Simulation summary

## clean (111) surface of aluminum, W atom (bonded to 6 F, and to Al of the surface) of intact adsorbed WF6, coverage 0.91 per nm²
r2SCAN ΔSCF on r2SCAN+rVV10 geometries results
remark: not checked against measurements; partly dissociated, with a bond stretched by over 18%; at best metastable, as a reacted form is lower; about the mean of a spin-split line; less sure for a transition metal in a compound
core-level W 4f7/2 binding-energy shift (relative to W bonded to 6 F in gaseous WF6, after adding the adsorbate-free surface's work function): -8.70 eV
initial-state part of the W 4f7/2 shift (relative to W bonded to 6 F in gaseous WF6, after adding the adsorbate-free surface's work function): -3.66 eV
final-state (screening) part of the W 4f7/2 shift (relative to W bonded to 6 F in gaseous WF6, after adding the adsorbate-free surface's work function): -5.04 eV

## bare Mo(110), W atom (in Cl3OW; bonded to O and 3 Cl, and to 2 Mo of the surface) of reacted WOCl4 (split into Cl3OW (on Mo) and Cl (on Mo)), coverage 0.89 per nm²
RPBE ΔSCF on r2SCAN+rVV10 geometries results
remark: not checked against measurements; other products may be lower; less sure for a transition metal in a compound
core-level W 4f7/2 binding-energy shift (relative to W bonded to O and 4 Cl in gaseous WOCl4, after adding the adsorbate-free surface's work function): -5.98 eV

## gaseous tetrafluorooxotungsten (WOF4), W atom (bonded to O and 4 F), isolated molecule
all-electron r2SCAN ΔSCF on r2SCAN+rVV10 geometries results
remark: its lab check passed, but lacked some of these elements; less sure for a transition metal in a compound
core-level W 4f7/2 binding-energy shift (relative to W bonded to 6 F in gaseous WF6): -1.13 eV

## (101) surface of α-cristobalite SiO2 with a single-silanol density of 4.9 nm⁻², W atom (in F4W; bonded to 4 F, and to 2 O of the surface) of the adsorbed product of the step O-H* + O-WF5* → (O)2WF4* + HF (earlier: WF6 binds at O-H and loses F as HF), coverage 0.61 per nm²
PBEsol ΔSCF on r2SCAN+rVV10 geometries results
remark: not checked against measurements; the product may have lower forms; less sure, as electrons probably drifted into a level that the hole pulls down; less sure for a transition metal in a compound
core-level W 4f7/2 binding-energy shift (relative to W bonded to 6 F in gaseous WF6): -2.28 eV